According to PBEsol+DMFT, the (110) surface of Sc3RuPt2 (space group P4/mmm) (7.0 Å film) has a theoretical electronic band gap of 0.00 eV. According to HSE06, the (010) surface plane of Al2 Nb1 Ni1 Ru2 (space group Amm2) (4.2-Å-thick slab) has a theoretical electronic band gap of 0.00 eV. According to HSE06, AcOCl (space group P4/nmm) has a theoretical electronic band gap of 5.87 eV. At the HSE06 level, Al2 Ni2 Pt1 Ru1 (space group P4mm) shows a theoretical electronic band gap of 0.00 eV.